Computed values

tetragonal WCo₄Al₃ intermetallic [I4/mmm] | r2SCAN+rVV10 | DOS near EF (about ±0.2 eV): 0.278 states/eV per atom | spin polarisation near the Fermi level: 83.51 % | maximum atom-resolved spin moment: 0.909 Bohr magnetons
rhombohedral rhodium aluminum sulfide RhAl₃S₆ [R3̄] | WC | average volume per atom: 17.3 Å³ per atom
orthorhombic La₃Y₃Zn₃Al₂Ga [Imm2] | r²SCAN | theoretical energy gap: 0.00 eV
hexagonal YRuAl intermetallic [P6̄m2], in the YRuGa lattice | r²SCAN | DOS near EF (about ±0.2 eV): 0.592 states/eV per atom | avg. Fermi velocity vF: 5.099 10⁵ m/s | ħω_p (directional average): 4.981 eV | bare in-plane plasma frequency ωp,ab: 5.699 eV | c-axis Drude plasma frequency: 3.077 eV | direction-averaged ρλ: 11.46 10⁻¹⁶ Ω m²